inverse Heusler Ti2FeGa (F-43m), +1.2% uniaxial deformation along [111] | LDA (VWN) | density of states N(E) averaged over approximately EF ± 0.2 eV 1.665 states/eV per atom | avg. Fermi velocity vF 1.490 10⁵ m/s
Zr2Ni7 (C2/m) | OFR2 | density of states N(E) averaged over approximately EF ± 0.2 eV 0.854 states/eV per atom
NiCo6Ge (P-6m2) | HISS (remark: doubtful: the run may have ended in a false, metastable or unconverged electronic or spin state) | density of states N(E) averaged over approximately EF ± 0.2 eV 0.280 states/eV per atom | spin polarization around the Fermi energy -26.21 % | largest local magnetic moment (spin contribution) 1.950 μB
Co2FeB2 (P4/mbm) | PBEsol | density of states N(E) averaged over approximately EF ± 0.2 eV 0.849 states/eV per atom | spin polarization around the Fermi energy -14.74 % | isotropic shear modulus μ (Hill approximation) 96.19 GPa | Hill-averaged Young's modulus 259.8 GPa | C11 367.3 GPa | C12 233.4 GPa
Sc2HfNiCu2Al3 (Amm2), +3.6% biaxial strain in the (001) plane | r2SCAN | density of states N(E) averaged over approximately EF ± 0.2 eV 0.632 states/eV per atom | elastic strain energy 23.48 meV/atom | avg. in-plane stress (+ = tension) 5.827 GPa
HfZrAg4 (Immm) | LDA | density of states N(E) averaged over approximately EF ± 0.2 eV 0.657 states/eV per atom
TiCuB (P-3m1), (0001) biaxial strain, ε = +1.5% | r2SCAN (remark: doubtful: the average over energy may be far from the value at the Fermi level itself, and can even change the other way) | density of states N(E) averaged over approximately EF ± 0.2 eV 0.406 states/eV per atom
Ni2Cu4Al (R3m), (0001) biaxial strain, ε = -2.4% | r2SCAN | density of states N(E) averaged over approximately EF ± 0.2 eV 0.568 states/eV per atom | largest local magnetic moment (spin contribution) 0.449 μB
BaTaO3 (Pm-3m) | PBEsol+U | density of states N(E) averaged over approximately EF ± 0.2 eV 0.229 states/eV per atom | isotropic shear modulus μ (Hill approximation) 99.96 GPa | Hill-averaged Young's modulus 256.4 GPa | C11 388.6 GPa | C12 100.2 GPa | C44 77.94 GPa
Hf2TaS5Te (P3m1), (0001) biaxial strain, ε = +0.8% | rVV10 | density of states N(E) averaged over approximately EF ± 0.2 eV 0.401 states/eV per atom | elastic strain energy 1.423 meV/atom | avg. in-plane stress (+ = tension) 1.167 GPa
Cu2HgSnSeS2Te (Cm) | r2SCAN | density of states N(E) averaged over approximately EF ± 0.2 eV 0.044 states/eV per atom | isotropic shear modulus μ (Hill approximation) 21.61 GPa | Hill-averaged Young's modulus 57.95 GPa | ν_VRH 0.341 | vL (polycrystal) 3.820 km/s | polycrystalline shear wave velocity 1.877 km/s
Ti4CN3 (Cmmm) | HSE06 | density of states N(E) averaged over approximately EF ± 0.2 eV 0.246 states/eV per atom
KBiSe2 (P4/mbm), on the lattice of KAuSe2 | r2SCAN | density of states N(E) averaged over approximately EF ± 0.2 eV 0.564 states/eV per atom | C11 53.20 GPa | C12 4.16 GPa | C13 5.82 GPa | C33 90.82 GPa | C44 -8.34 GPa
Ta3Hg (Pm-3n) | r2SCAN (remark: doubtful) | density of states N(E) averaged over approximately EF ± 0.2 eV 1.546 states/eV per atom
In3GaO (Pm-3m), using the Y3GaO cell parameters | PBEsol | density of states N(E) averaged over approximately EF ± 0.2 eV 0.532 states/eV per atom | C11 76.28 GPa | C12 66.79 GPa | C44 -10.66 GPa
dhcp Co (P6_3/mmc) | rev-vdW-DF2+SOC | density of states N(E) averaged over approximately EF ± 0.2 eV 0.931 states/eV per atom | largest local magnetic moment (spin contribution) 1.580 μB | maximum absolute local orbital moment 0.065 μB [observed: Co (phase not stated): ordered moment = 1.71 μB (for Co, spin moment, 3d plus 4s, neutron diffraction)]